Computed values

[r2SCAN+SOC] Pd5Au2Zn2 [C2/m], (001) surface plane, film thickness 11.3 Å: theoretical band gap Eg = 0.00 eV
[PET-OMAD-S (machine-learned potential)] Nb2CuSi2 [Immm]: bulk elastic modulus = 174 GPa
[r2SCAN+SOC] Sr3Cu4Al2 [C2/m]: density of states within about 0.4 eV of the Fermi energy = 0.473 states/eV per atom
[MS1] Ba3NF3 [P2_1/m], arsenic substitutional on nitrogen, 1 of 4 replaced: theoretical max. energy gap near EF = 1.664 eV, theoretical HOMO-LUMO gap = 1.664 eV
[HSE] Na2AgAuPb2Se4 [P-1]: energy relative to the composition-weighted average of NaAuPbSe2 and NaAgPbSe2 in their P2/c forms = -2.427 meV per atom
[mBEEF] MnB4 [Pnnm], (010) surface plane, film thickness 16.0 Å (remark: doubtful): E_vac − EF = 5.89 eV
[HSE] Sr2MnO3F [P4/nmm], (100) surface, 5.7 Å film (remark: not the ground state): largest local spin magnetic moment μ_spin = 3.427 Bohr magnetons
[MACE-MPA-0 (machine-learned potential)] Rh3Pd [I4/mmm], (100) surface plane, film thickness 3.8 Å: specific surface energy = 1.95 J/m2
[r2SCAN+rVV10] TiAg2Al [P4/mmm], (110) surface, 8.4 Å film (remark: doubtful: it includes the strain energy of another functional's geometry): specific surface energy = 1.54 J/m2
[r²SCAN] Ta3Mn7FeAl [P3m1]: unit cell dimension a = 4.829 Å, length of lattice vector c = 7.771 Å
[r²SCAN] AgCu2AuSn2 [Cmcm], (010) surface plane, film thickness 6.3 Å: density of states within about 0.2 eV of the Fermi energy = 0.287 states/eV per atom
[SCAN] Ga5P4Sb [I-4], neutral O interstitial, 30-atom cell, from the pure elements (remark: doubtful: it includes the strain energy of another functional's geometry): formation energy = -1.73 eV
[r²SCAN] Cs3RbBa4As2Sb2 [I4mm]: theoretical band gap Eg = 1.20 eV
[vdW-DF3-opt1] Zr2WMo3 [R-3m], neutral tungsten-on-zirconium antisite defect, 24-atom simulation cell: density of states within about 0.4 eV of the Fermi energy = 0.660 states/eV per atom
[GGA-PBEsol] TiMnRh2 [P4/mmm], neutral manganese-on-rhodium antisite defect, 32-atom supercell, referenced to the pure elements: formation energy = 1.23 eV
[GGA-PBEsol] CoPd5HfGe4 [Amm2]: density of states within about 0.4 eV of the Fermi energy = 0.453 states/eV per atom
[r2SCAN+rVV10] RhAs [Pnma], (100) surface plane, film thickness 14.1 Å (remark: doubtful: it includes the strain energy of another functional's geometry): specific surface energy = 1.87 J/m2
[vdW-DF3-opt1] YRhIn [P-62m], (10-10) surface plane, film thickness 19.2 Å: E_vac − EF = 3.48 eV
[HSE] SnGe3S2Se2 [R3m], (11-20) surface plane, film thickness 9.8 Å: IP = 4.75 eV
[HSE] 2H-SnS2, ruthenium substitutional on tin, 1 of 9 replaced: theoretical max. energy gap near EF = 0.895 eV, theoretical HOMO-LUMO gap = 0.323 eV, total spin moment per cell = 2 Bohr magnetons, largest local spin magnetic moment μ_spin = 1.465 Bohr magnetons; vs lab value: SnS2 (P-3m1): band gap 2.22 eV (single crystal, n-type, grown by chlorine vapor transport)
[MACE-MPA-0 (machine-learned potential)] NiCr2S4 [C2/m]: volume = 16.1 Å3/atom
[N12] Y2Pt2Sn [P4/mbm], (100) surface plane, film thickness 11.4 Å (remark: doubtful: it includes the strain energy of another functional's geometry): specific surface energy = 1.44 J/m2
[OFR2] Sr2Ag3GaSn4 [P-4m2]: theoretical band gap Eg = 0.00 eV
[optPBE-vdW] anti-ThCr2Si2-type La2BiO2, sulfur substitutional on oxygen, 1 of 10 replaced: substitution energy E_sub = 4.19 eV
[GGA-PBEsol] A15 Nb3Au, antimony substitutional on niobium, Sb doping level: 2.08%: density of states within about 0.4 eV of the Fermi energy = 1.081 states/eV per atom
[GGA-PBEsol] PbCd3Se3Te [Pmm2], neutral lead-on-cadmium antisite defect (next to 2 Se and 2 Te), 32-atom simulation cell: theoretical max. energy gap near EF = 1.035 eV, theoretical HOMO-LUMO gap = 1.035 eV
[r²SCAN] CsK11Ga12H12 [C2/m], close pair: shortest Cs···Cs pair distance d_min = 3.663 Å
[PBEsol+SOC] ZrMn2P2 [I4/mmm]: density of states within about 0.2 eV of the Fermi energy = 0.823 states/eV per atom
[DFT-LDA] WZnAl2 [I-4m2], (100) surface plane, film thickness 7.4 Å (remark: doubtful: it includes the strain energy of another functional's geometry): specific surface energy = 2.48 J/m2
[r2SCAN+D4] KBiSeTe [R3m], (11-20) surface, 6.6 Å film: theoretical smallest valence-to-conduction band gap at the same k-point = 1.202 eV
[DFT-LDA] La3Y2 [R-3m], (0001) surface plane, film thickness 14.6 Å: density of states within about 0.2 eV of the Fermi energy = 1.501 states/eV per atom
[PBEsol+DMFT] Pt4Ni [I4/m], neutral nickel vacancy, 30-atom simulation cell: largest paramagnetic-state d-shell local moment at long times = 0.402 Bohr magnetons, maximum equal-time d-shell moment = 1.051 Bohr magnetons